Computed values

According to optB88-vdW, YCl3 [R-3] (at 1 GPa) has a harmonic mean of the directional hole effective masses of 1.151 m_e.
At the PET-OMat-S (machine-learned potential) level, Ge2MoSi2W [P4mm] shows a c44 of 144.3 GPa, a ν_VRH of 0.194, a polycrystalline longitudinal elastic wave velocity v_l of 6.326 km/s, a transverse wave speed c_T in a polycrystalline solid of 3.897 km/s and a Debye characteristic temperature from elastic data of 525.1 K.
At the GGA-PBE level, SSeZn2 [R-3m] (lattice fixed to that of Sn2SSe) shows an average nearest-neighbor distance of 2.952 Å and a mean bond length between the Zn site and its 6 nearest neighbours of 2.977 Å.
At the GGA-PBE level, AlBN2 [P3m1] shows an atomic volume of 8.4 A^3/atom.
At the rev-vdW-DF2 level, Cu3O8Sn5 [P4mm] shows a D_calc of 5.731 g/cm^3, an average nearest-neighbor distance of 2.118 Å, an a-axis lattice constant of 3.834 Å, a lattice constant c of 17.98 Å and a mean bond length between the Cu site and its 4 nearest neighbours of 1.963 Å.
At the revPBE level, FeCoF4 [Cmmm] (-2.4% uniaxial strain along [010]) shows a maximum local spin moment of 3.592 μB.
According to GGA-PBEsol, AuTe2Tl [I-4m2] (biaxial ε_∥ = -0.75%, (001) plane) has an atomic volume of 28.4 A^3/atom.
At the GGA-PBE level, CuO [P42/mmc] (pressure: 4 GPa) shows a DOS within ~0.2 eV of E_F of 0.567 states/eV per atom and a mean carrier speed at the Fermi energy of 2.910 10⁵ m/s.